Formula & Space group & System & Theory & Average DOS within approximately ±0.4 eV of the Fermi level [states/eV per atom] \\
\hline
W₃Ti₅C₄ & R3m & vanadium substitutional on W (site 3 of 3), 1 in every 12 substituted & SOGGA & 0.693 \\